C4H5N9Zn in P21/c by r2SCAN+rVV10 -> ⟨q_Bader⟩(Zn) 1.29 e, ⟨q_Bader⟩(C) 0.72 e, ⟨q_Bader⟩(N) -0.55 e, ⟨q_Bader⟩(H) 0.15 e
Sc4AgIn in C2/m by DFT (r2SCAN) -> ⟨q_Bader⟩(Sc) 0.99 e, ⟨q_Bader⟩(Ag) -1.93 e, ⟨q_Bader⟩(In) -1.83 e
Ba5Ge2N6 in C2/c by DFT (r2SCAN) -> ⟨q_Bader⟩(Ba) 1.38 e, ⟨q_Bader⟩(Ge) 1.80 e, ⟨q_Bader⟩(N) -1.75 e
indium sesquiselenide (In2Se3) in I41md by r2SCAN+rVV10 -> ⟨q_Bader⟩(In) 1.11 e, ⟨q_Bader⟩(Se) -0.74 e